Calculated properties

* an isolated pair of neutral Ag and Os atoms, lowest electronic state found, spin-unrestricted: scalar-relativistic LDA (remark: unlike r2SCAN's) net number of unpaired electrons at 0.45 Å 1, net number of unpaired electrons at 0.7 Å 1
* isolated Cl⁰–Ti⁰ atom pair, lowest electronic state found, spin-unrestricted: scalar-relativistic Hartree-Fock (remark: unlike r2SCAN's) net number of unpaired electrons at 0.25 Å 3, net number of unpaired electrons at 0.7 Å 3, net number of unpaired electrons at 1.8 Å 1
* isolated As⁰–Tc⁰ atom pair, lowest electronic state found, spin-unrestricted: scalar-relativistic Hartree-Fock (remark: unlike r2SCAN's) net number of unpaired electrons at 0.3 Å 2, net number of unpaired electrons at 0.8 Å 2, net number of unpaired electrons at 0.9 Å 2, net number of unpaired electrons at 1 Å 2, net number of unpaired electrons at 1.1 Å 2, net number of unpaired electrons at 1.2 Å 2
* isolated Ne⁰–Al⁰ atom pair, lowest electronic state found, spin-unrestricted: scalar-relativistic Hartree-Fock (remark: the basis may hold a barely bound electron too tightly; unlike r2SCAN's) net number of unpaired electrons at 0.125 Å 3